{"compound": "ZrSnS4", "space_group": "P3m1", "method": "optB88-vdW", "remark": "doubtful: it includes the strain energy of another functional's geometry", "ΔE_f [eV per atom]": -1.10}
{"compound": "Ga3InTe4", "space_group": "P3m1", "method": "PBE+D3(BJ)", "ΔE_f [eV per atom]": -0.29}
{"compound": "Zn3HgTe4", "space_group": "P3m1", "method": "optB88-vdW", "ΔE_f [eV per atom]": -0.35}
{"compound": "Ru2GeSi", "space_group": "P21/m", "method": "PET-OMat-S (machine-learned potential)", "ΔE_f [eV per atom]": -0.38}
{"compound": "Zn2CdMgSe4", "space_group": "Pm", "method": "MACE-MPA-0+D3(BJ) (machine-learned potential)", "ΔE_f [eV per atom]": -0.79}
{"compound": "Cs4HfGeCl12", "space_group": "R-3m", "method": "PBE", "remark": "doubtful: it includes the strain energy of another functional's geometry", "ΔE_f [eV per atom]": -1.76}
{"compound": "ZnPdPtCo", "space_group": "Pmm2", "method": "SevenNet-l3i5 (machine-learned potential)", "ΔE_f [eV per atom]": -0.21}
{"compound": "MoW3GeSi7", "space_group": "Pm", "method": "PET-OMat-S (machine-learned potential)", "ΔE_f [eV per atom]": -0.31}
{"compound": "Zn2CrP2O9", "space_group": "C2", "method": "PBE+U", "ΔE_f [eV per atom]": -2.29}
{"compound": "CoNi3GeSi3", "space_group": "Pm", "method": "r2SCAN", "ΔE_f [eV per atom]": -0.40}
{"compound": "α-cristobalite SiO2", "space_group": "P41212", "observed": "formation enthalpy = -909.5 kJ/mol, or -3.142 eV/atom (α-cristobalite, 298 K)", "method": "PBE", "ΔE_f [eV per atom]": -2.81}
{"compound": "NbHf2N3", "space_group": "P-3m1", "method": "optB88-vdW", "remark": "doubtful: it includes the strain energy of another functional's geometry", "ΔE_f [eV per atom]": -1.81}
{"compound": "Ir4GeSi", "space_group": "R-3m", "method": "PBE", "ΔE_f [eV per atom]": -0.15}
{"compound": "AlSc2N3", "space_group": "I4/mmm", "method": "PBEsol", "ΔE_f [eV per atom]": -1.74}
{"compound": "Pb2Zn2STe3", "space_group": "Pm", "method": "PBEsol", "ΔE_f [eV per atom]": -0.34}
{"compound": "In2PSb", "space_group": "R-3m", "method": "SCAN", "remark": "doubtful: it includes the strain energy of another functional's geometry", "ΔE_f [eV per atom]": -0.03}